gas-phase reaction Ir(allyl)(chd) → Ir(chd) + allyl, chd: 1,3-cyclohexadiene; PBE0-D3(BJ); shortest Ir-C distance to the leaving ligand in the reactant 2.140 Å; r_max(Ir–C), leaving ligand, reactant 2.175 Å; Σ(Wiberg-Mayer bond orders) to the leaving ligand 1.24; q_Bader(leaving ligand) in the reactant -0.26 e; unrelaxed electronic dissociation energy 487 kJ/mol
the aqueous oxidation of the Ge-Ge bond of GeF3-GeH3 (a cluster model of germanium) by HO2⁻, 3 further explicit waters, etchant at 1 mol/L, multistep oxidation; LC-ωPBE-D3(BJ)/SMD//B3LYP-D4 (remark: this method missed its lab check); ΔG for forming the fifth intermediate, an adduct, from the separate reactants at 25 °C 13.2 kJ/mol; Gibbs energy of the sixth transition state relative to the separated reactants (Ge-O forms, Ge-Ge breaks and Ge-O breaks, 25 °C) 32.9 kJ/mol; Gibbs energy of the sixth intermediate relative to the separated reactants (with the bond broken and nothing in its place, 25 °C) -39.6 kJ/mol; Gibbs energy of the seventh transition state relative to the separated reactants (Ge-O forms, O-O breaks and H transfer, 25 °C) 67.5 kJ/mol; Gibbs free energy of the product complex relative to the separated reactants at 25 °C -432.9 kJ/mol
the gas-phase dissociative electron attachment e⁻ + Ni(EtCp)(OH) → Ni(EtCp)⁻ + OH; PBE0-D3(BJ)//ωB97X-D3(BJ) (remark: not checked against measurements; a ground state's spin is unsure); minimum energy thermochemically required for the reaction at 0 K 3.37 eV
hydroxylated α-Al2O3(0001) slab carrying 15.3 bridging OH groups per square nanometer of surface, C atom (bonded to 3 H and C; one of 3 alike) of intact adsorbed GaEt3, adsorbed at a surface density of 0.73 × 10¹⁴ per cm²; HSE06 ΔSCF on r2SCAN+rVV10 geometries (remark: its lab check passed, but had no case like this); C 1s binding energy (referenced to the vacuum level of the adsorbate-free surface, calibrated to one measured line) 288.85 eV
oxidation of the Si–Ge bond in the SiGe cluster model SiH3-GeH3 by HO2⁻ in water, 3 extra explicit H2O, [etchant] = 1 M, multistep oxidation pathway; ωB97M-V/SMD//B3LYP-D4 (remark: this method missed its lab check; ωB97M-V's barriers for Ge and SiGe are far above those from measured etch rates); in vacuo electronic energy contribution to the free energy of activation at 25 °C -79.7 kJ/mol; continuum solvation contribution to the Gibbs energy of activation at 25 °C 77.1 kJ/mol; zero-point energy contribution to the Gibbs free energy of activation at 25 °C 3.9 kJ/mol; thermal enthalpy correction to ΔG‡ (excluding ZPE) at 25 °C 1.3 kJ/mol; contribution of the entropy of activation to ΔG‡ at 25 °C (−TΔS‡) 45.9 kJ/mol
Si(100)-(2×1), with one OH and one H on each dimer, and every OH on the same side of the row, etch step (*Si)2(*SiH)Si(OH) + H2O(g) + H2O(g) → (*Si)(*SiH)Si(OH)2 + *SiH + H2O(g) (H2O breaking the Si-Si back bond, with a second H2O as the proton's relay), 1.18 nm² cell; r2SCAN+rVV10 (remark: not checked against measurements); E_ads of both molecules together before reaction (negative if bound) -1.36 eV; reaction energy from the separated reactants to the separated products -0.45 eV; overall reaction energy at the most favorable site found, separated reactants to separated products -0.61 eV; energy of the adsorbed product state with respect to the separated reactants -1.00 eV
AsH3 adsorbed on Si0.5Ge0.5(100)-(2×1), with one Cl on each dimer atom, coverage 0.82 per nm², intact; ωB97M-V//r2SCAN+rVV10 (remark: not checked against measurements; one random arrangement of the alloy); adsorbate binding energy E_b (more negative = stronger binding) -0.17 eV
Rh (space group Fm-3m), free-standing [111] NW (diameter 0.43 nm), 7 atoms per unit cell; r²SCAN (remark: not checked against measurements; magnetic here, unlike the bulk, perhaps spuriously); energy ΔE above the bulk crystalline phase (T = 0 K) 2.160 eV/atom; surface excess energy based on nominal area at 0 K 2.71 J m-2
wurtzite GaN, Sb_{N} defect, μ_tot(q = +3) = 1 μB, μ_tot(q = +2) = 2 μB; DD-r2SCAN (remark: the spin is unsure; one vibration describes it poorly; such barriers missed their lab check, and real ones can be far lower); E_b,n (classical, CC diagram, q = +3 before capture) 0.92 eV; height of the crossing point above the initial-state minimum in the configuration coordinate diagram, hole capture at q = +2 0.14 eV
hydrogenated amorphous silicon, with 10% H (modelled as H12Si108), one HF molecule, at one cell's lowest site, centred 2.43 Å from the nearest atom of the undisturbed glass, closest contact H to H 1.60 Å, at rest; r2SCAN+rVV10 (remark: a learned potential made the glass; for the intact gas, which may also react with the glass); net Bader charge on the molecule -0.06 e; internuclear distance of the molecule's bond 0.944 Å; max. glass-atom displacement 0.07 Å; strain energy of the glass network 0.01 eV
BaCdGe (space group P6_3/mmc), at the r2SCAN equilibrium geometry; LAK + Boltzmann transport with a constant relaxation time (remark: the same calculation in r2SCAN missed its lab check on Hall coefficients for a constant mean free path; its Fermi surface is small, so slight doping could change this greatly; the mean Hall coefficient's sign depends on the scattering that is assumed; so anisotropic that a polycrystal's value can lie far from the mean); weak-field ordinary Hall coefficient at 295 K with the magnetic field along the a axis 229 ×10⁻¹⁰ m³/C; initial slope dρ_H/dB of the ordinary Hall resistivity at 295 K for B ∥ c (negative if electron-like) 820 ×10⁻¹⁰ m³/C; directional mean of the ordinary Hall coefficient for ω_cτ ≪ 1 at 295 K (R_H < 0 for electrons) 426 ×10⁻¹⁰ m³/C
splitting of surface-bound CH3CH2OH into surface-bound CH2CH2OH and H on the ruthenium (0001) surface already carrying 1.9 ethylcyclopentadienyl ligands per square nanometer, cell cross-section 1.59 nm^2; rev-vdW-DF2 (remark: this method missed its lab check on clean surfaces' barriers; any barrier to entering the layer is left out); transition-state level on the energy profile, with the gas-phase reactant as zero 0.24 eV
the reaction Ta(NH2)Br* → Ta(NH)Br* + H* on N-terminated ε-TaN(10-11); rev-vdW-DF2 (remark: this method missed its lab check); E_a from the adsorbed reactant 0.87 eV
ordered InAs0.25P0.75 (space group P-43m), W_{i} defect, ordered phase of the alloy; r2SCAN+rVV10 (remark: this charge state isn't settled); nearest-neighbour W–P distance, charge state +4 2.37 Å; nearest-neighbour W–P distance, charge state +2 2.43 Å; nearest-neighbour W–P distance, charge state +1 2.51 Å
lone W ad-atom directly on TiN(100), with no layer in between; r2SCAN+rVV10 (remark: this method missed its lab check on metal adatoms; the program warned about an electronic state); adatom adsorption energy, E_ads = E(slab+atom) − E(slab) − E(atom) -3.272 eV
tetragonal rutile SnO2; PBEsol (partly with r2SCAN force constants) + 3- and 4-phonon and isotope scattering (remark: not checked against measurements); ⟨τ_ph⁻¹⟩ (1.5 THz, 300 K) 19 ns⁻¹; ⟨τ_ph⁻¹⟩ (2 THz, 300 K) 33 ns⁻¹; ⟨τ_ph⁻¹⟩ (3 THz, 300 K) 65 ns⁻¹; ⟨τ_ph⁻¹⟩ (4 THz, 300 K) 110 ns⁻¹; ⟨τ_ph⁻¹⟩ (6 THz, 300 K) 170 ns⁻¹; ⟨τ_ph⁻¹⟩ (8 THz, 300 K) 310 ns⁻¹
amorphous InGaZnO4 with a low mass density of 5.24 g cm⁻³, Ga atom (neighbours O at 1.84, 1.84 and 1.84 Å; H at 1.65 Å; nearest metal Zn at 2.87 Å; 1.65 Å from the defect) at an O vacancy holding one H (charge -1; as H on metal; the missing O was bonded to 1 In, 1 Ga and 1 Zn; nearest metals Ga at 1.8 Å, Zn at 2.1 Å, In at 2.3 Å, Zn at 2.9 Å and Zn at 3.2 Å); r2SCAN ΔSCF (remark: not checked against measurements; a learned potential made the glass; it may ionize in a larger cell; metals trap two of the electrons, and in HSE06 such forms are almost never as stable as charge +1; without the cell's charged background, about 0.2 eV higher per unit of positive charge); ΔBE(Ga 2p) relative to the Ga mean in the defect-free film 0.14 eV
Lu5Ir2 (space group C2/c), crystal structure from r²SCAN, cell edges b, c, a in order of increasing length; PBEsol + Boltzmann transport with a constant mean free path (remark: the same calculation in r2SCAN missed its lab check); directional mean of the ordinary Hall coefficient for ω_cτ ≪ 1 at 295 K (R_H < 0 for electrons) -4.96 ×10⁻¹⁰ m³/C
the reaction TaBr5* + AlCl2* → TaBr4* + AlBrCl2* on Al-terminated Al3Ta(110); r2SCAN+rVV10//rev-vdW-DF2 (remark: this method puts whole depositions too far uphill); energy change of the surface reaction, each species adsorbed on its own -1.51 eV
gas-phase reaction InH2(NCO) → InH + HNCO; PBE0-D3(BJ) (remark: not checked against measurements); Δ‡H at 298 K (one step) 185.4 kJ/mol; entropy of activation at 298 K and 1 bar (one step) 5 J/(mol K)
dissociation of gaseous Rh(CO)2 into Rh(CO) and CO; CCSD(T)//ωB97X-D3(BJ) (remark: not checked against measurements); 0 K bond dissociation energy 1.48 eV
the gas-phase dissociative ionization e⁻ + IrF2(NH2) → IrF(NH2)⁺ + F + 2 e⁻; CCSD(T)//ωB97X-D3(BJ) (remark: not checked against measurements); minimum energy thermochemically required for the reaction at 0 K 12.90 eV
aqueous [Pt(C2H3O2)(H2O)3]⁺ ion, square planar, singlet, ligand bound by 1 carboxyl O; ligand, in any protonation state: acetate; ωB97M-V/SMD//B3LYP-D4 with 12 explicit outer waters; combined IAO charge of all outer-sphere H2O molecules 0.42 e
Mo3Al (space group Pm-3n), H_{i} defect; PBEsol + defect scattering theory (remark: not checked against measurements); specific residual resistivity (dilute limit) 1.25 μΩ cm per at.%
amorphous SiO2 surface with an OH density of 4.1 nm⁻², hexanethiol adsorbed, 10 Pa gas pressure, 1.45 nm² cell; transition-state theory on rev-vdW-DF2//r2SCAN+rVV10 (remark: not checked against measurements; one patch of a glass that a learned potential made; the slab has a lower form); log10 of the equilibrium fractional coverage by the intact molecule at 250 °C, ignoring reactions -5.2
amorphous MoO3 with 4.1 OH per nm² (a model of molybdenum's native oxide), reaction O-H* + Ru(acac)2(CO)2 → O-Ru(acac)(CO)2* + Hacac (Ru(acac)2(CO)2 = bis(acetylacetonato)dicarbonylruthenium), 1.46 nm² cell; rev-vdW-DF2//r2SCAN+rVV10 (remark: r2SCAN+rVV10 missed its lab check on barriers; from a constrained structure, not a true saddle; one patch of a glass that a learned potential made); activation barrier from the adsorbed state 0.80 eV; E_TS relative to the separated reactants -0.25 eV
H-terminated Co(0001) with one H atom in every fcc hollow, reaction SiMe3(NMe2) → SiMe3* + NMe2* (with further changes of bonds; SiMe3(NMe2) = (dimethylamino)trimethylsilane), simulation cell cross-section 0.84 nm²; RPBE//r2SCAN+rVV10 (remark: r2SCAN+rVV10 missed its lab check on barriers); activation barrier from the adsorbed state 3.22 eV; E_TS relative to the separated reactants 3.59 eV
gas-phase dissociative electron attachment e⁻ + Zn(CH2SiMe3)Cl → Zn(CH2SiMe3) + Cl⁻; ωB97M-V//ωB97X-D3(BJ) (remark: not checked against measurements); minimum energy thermochemically required for the reaction at 0 K 1.10 eV
indium zinc oxide (amorphous, 1 In per 1 Zn), O atom (bonded to 3 In; 3.35 Å from the defect) at an O vacancy holding one H (charge -1; as H on metal; the missing O was bonded to 4 In; nearest metals In at 1.9 Å, In at 2.1 Å, In at 2.3 Å, In at 2.6 Å and Zn at 3.1 Å); r²SCAN (remark: not checked against measurements; a learned potential made the glass; it may ionize in a larger cell; metals trap two of the electrons, and in HSE06 such forms are almost never as stable as charge +1; without the cell's charged background, about 0.2 eV higher per unit of positive charge; with the core hole its sign may differ); initial-state O 1s binding energy relative to the average for oxygen in the defect-free film -0.17 eV; defect-induced initial-state shift in the O 1s binding energy of the same atom -0.12 eV
MoSi2 (space group I4/mmm), vacancies created by randomly removing Mo atoms, 5.8 defects per 100 lattice sites, i.e. 17% of the Mo sublattice; LDA on PBEsol geometries; g(E_F), electronic density of states per atom at the Fermi level 0.11 states/(eV atom)
Pt adatom on a free-standing 1T-TiS2 monolayer containing a single top-layer S vacancy, adsorption minimum, atom coming from beneath the sheet; r2SCAN+rVV10; Bader charge of Pt -0.36 e; d_min(Pt–S) 2.26 Å; d_min(Pt–Ti) 2.60 Å
zinc blende Ga0.75Sc0.25N with In on 12.5% of the cation sites, stress-free, one quasi-random Ga30Sc12In6N48 cell; r2SCAN+rVV10; average volume per cation 25.02 Å^3